Crystal & Symmetry & Theory & Remark & Enthalpy of mixing ΔH$_{mix}$ from the R3c end members LiTaO$_{3}$ and LiNbO$_{3}$ [meV atom⁻¹] \\
\hline
Li$_{4}$Nb$_{3}$O$_{12}$Ta & R3 & DFT-LDA & doubtful: it includes the strain energy of another functional's geometry & 0.876 \\
Li$_{2}$NbO$_{6}$Ta & R3 & SevenNet-0+D3(BJ) (machine-learned potential) & - & 1.016 \\